{"compound": "antipolar orthorhombic (Pbca) HfO2 with Tb on 6.25% of the cation sites and compensating vacancies on 1.56% of the O sites", "system": "stress-free, one quasi-random Hf30Tb2O63 cell", "method": "HSE06 on r2SCAN+rVV10 geometries", "remark": "not checked against measurements; 4f levels left out", "calculated E_gap (counting any defect levels) [eV]": 5.54}